{"formula": "orthorhombic ordered Hg0.25Cd0.75Se", "sg": "No. 31", "case": "Li incorporated on the Hg sublattice (Li_Hg), in the growth that favours it most", "xc": "r2SCAN+rVV10 with HSE06 band edges", "formation energy with Fermi level in mid gap [eV]": 0.33}
{"formula": "monoclinic C13H14Cl2N2Zn (10-1)", "sg": "No. 11", "case": "outermost layer 2 H, subsurface 2 H (out of C3H4Cl), Cl, 2 C, C3H2Cl (out of C3H4Cl), ZnC2H2, C2H, H, 2 C and C2N2H4, from the bulk band edges", "xc": "r2SCAN+rVV10", "ionization energy [eV]": 7.1}
{"formula": "cubic Hf3GeO8", "sg": "No. 215", "case": "Al incorporated on the Ge sublattice (Al_Ge)", "xc": "r2SCAN with HSE06 band edges", "transition level above valence band (+1/0) [eV]": 0.85, "transition level below conduction band (+1/0) [eV]": 5.25, "transition level above valence band (0/-1) [eV]": 1.00, "transition level below conduction band (0/-1) [eV]": 5.10}
{"formula": "triclinic C32H28Co3N6O10", "sg": "No. 2", "xc": "r2SCAN+rVV10", "exfoliation energy [meV/Å²]": 22.2, "exfoliation energy [meV/atom]": 21, "exfoliation energy without relaxing the layer [meV/Å²]": 27.7, "layer ionisation energy [eV]": 3.41}